compound, space group, method, formation energy [eV/atom]
Hf3CrN5, Cm, r²SCAN, -1.60
URuIr2, P4/mmm, r²SCAN, -0.63
Ga5Fe3O12, P-3m1, HSE06, -1.78
V3Te2Se, Pmmn, r²SCAN+rVV10, -0.44
Cu2CoGeAs3, C2/m, r²SCAN+rVV10, -0.06
In2CaSb2, R-3m, r²SCAN+rVV10, -0.57
ZrV2O6, P21/c, r²SCAN+U, -2.92
Ir4Si3, R-3m, r²SCAN, -0.66
Al4NiCe, Cmcm, r²SCAN, -0.56
Hf3Te5, P-3, r²SCAN+rVV10, -0.94
WMnBa4LiTeO12, P-3m1, r²SCAN+U, -2.59
BiLa2S, P63/mmc, r²SCAN, -1.75